Simulation summary

Pca21-phase Hf₀.₅Zr₀.₅O₂ doped with 3.12% La and 3.12% Sc (cation-site basis) and containing 1.56% compensating O vacancies (O-site basis), stress-free, one quasi-random Hf15Zr15LaScO63 cell, uniform polarization reversal with the polar and spacer layers swapping roles
functional: r2SCAN
remark: not checked against measurements; another path to the same state is lower
switching barrier: 67.7 meV per formula unit

polar o-ZrO₂ with 6.25% of the cations replaced by Ti, (001) film at -2% biaxial strain, one quasi-random Zr30Ti2O64 cell, uniform polarization reversal through the tetragonal structure
functional: r2SCAN
remark: not checked against measurements
switching barrier: 44.5 meV per formula unit
energy of the reversed state relative to the start, with the dopants left in place: 2.7 meV per formula unit
spontaneous polarization (half the charge switched along c): 59.3 μC/cm²

polar orthorhombic (Pca21) HfO2 with Ga on 12.5% of the cation sites and Ta on 12.5% of the cation sites, stress-free, one quasi-random Hf24Ga4Ta4O64 cell, uniform polarization reversal with oxygen crossing the cation planes, through Pbcm
functional: PBEsol
remark: not checked against measurements
switching barrier: 146.7 meV per formula unit
energy of the reversed state relative to the start, with the dopants left in place: 2.4 meV per formula unit
spontaneous polarization (half the charge switched along c): 78.1 μC/cm²

Hf₀.₅Zr₀.₅O₂:Ca (Pca2₁, 3.12% cation-site substitution, 1.56% of O sites vacant for charge balance), (001) film at 0% biaxial strain, one quasi-random Zr16Hf15CaO63 cell, lowest unconstrained path found for polarization reversal in 32 formula units
functional: r2SCAN+rVV10
remark: not checked against measurements
switching barrier: 37.3 meV per formula unit

V-substituted orthorhombic Pca2_1 HfO₂ (V on 12.5% of cation sites) compensated by vacancies on 3.12% of cation sites, stress-free, one quasi-random Hf27V4O64 cell, uniform polarization reversal with the polar and spacer layers swapping roles
functional: r2SCAN
remark: not checked against measurements
switching barrier: 45.9 meV per formula unit
energy of the reversed state relative to the start, with the dopants left in place: 26.1 meV per formula unit
spontaneous polarization (half the charge switched along c): 41.8 μC/cm²

Pca2₁ ZrO₂ with La on 3.12% and Nb on 3.12% of the cation sites, stress-free, one quasi-random Zr30LaNbO64 cell, lowest unconstrained path found for polarization reversal in 32 formula units
functional: PBEsol
remark: not checked against measurements
switching barrier: 29.5 meV per formula unit

wurtzite GaN with Lu on 8.33% of the cation sites, (0001) film at -2% biaxial strain, one quasi-random Ga44Lu4N48 cell, lowest unconstrained path found for polarization reversal in 48 formula units
functional: PBEsol
remark: not checked against measurements
switching barrier: 109.2 meV per formula unit

Pca2₁ Hf₀.₅Zr₀.₅O₂ with Lu on 12.5% and Ta on 12.5% of the cation sites, stress-free, one quasi-random Hf12Zr12Lu4Ta4O64 cell, uniform polarization reversal with oxygen crossing the cation planes, through Pbcm
functional: LDA
remark: not checked against measurements
switching barrier: 144.2 meV per formula unit
energy of the reversed state relative to the start, with the dopants left in place: -0.5 meV per formula unit
spontaneous polarization (half the charge switched along c): 66.5 μC/cm²

wz-AlN with Zr and compensating vacancies on 12.5% and 4.17% of the cation lattice sites, respectively, stress-free, one quasi-random Al40Zr6N48 cell, uniform polarization reversal through the layered hexagonal structure
functional: PBEsol
remark: not checked against measurements
switching barrier: 115.4 meV per formula unit
energy of the reversed state relative to the start, with the dopants left in place: 5.3 meV per formula unit
spontaneous polarization (half the charge switched along c): 115.6 μC/cm²

Gd-substituted wurtzite GaN (8.33% cation-site substitution), (0001) film at 0% biaxial strain, one quasi-random Ga44Gd4N48 cell, lowest unconstrained path found for polarization reversal in 48 formula units
functional: HSE06 on r2SCAN+rVV10 geometries
remark: not checked against measurements
switching barrier: 91.6 meV per formula unit

polar o-Hf₀.₅Zr₀.₅O₂ with 12.5% of the cations replaced by Ti, stress-free, one quasi-random Hf14Zr14Ti4O64 cell, uniform polarization reversal with the polar and spacer layers swapping roles
functional: r2SCAN
remark: not checked against measurements; another path to the same state is lower
switching barrier: 29.5 meV per formula unit

Hf₀.₅Zr₀.₅O₂:La (Pca2₁, 6.25% cation-site substitution, 1.56% of O sites vacant for charge balance), (111) film at +2% biaxial strain, one quasi-random Hf15Zr15La2O63 cell, uniform polarization reversal with oxygen crossing the cation planes, through Pbcm
functional: HSE06 on r2SCAN+rVV10 geometries
remark: not checked against measurements
switching barrier: 171.2 meV per formula unit